Calculated properties

non-crystalline SiO$_2$ with 4.1 surface OH groups per square nanometer, reaction Ru(dmbd)(CO)3 → Ru(dmbd)(CO)2* + CO (Ru(dmbd)(CO)3 = tricarbonyl(2,3-dimethylbutadiene)ruthenium) at a full inhibitor layer of (dimethylamino)trimethylsilane (bound by SiMe3(NMe2) + H* → SiC3H9* + C2H7N; 2.8 per nm²), less one molecule per cell,, lateral cell area: 1.45 nm² by r2SCAN+rVV10 (remark: not checked against measurements; from a constrained structure, not a true saddle; one patch of a glass that a learned potential made; the constraint may raise the top; the slab has a lower form; the true top may be higher) → transition-state energy relative to the separated reactants 2.16 eV, activation barrier from the adsorbed state 2.81 eV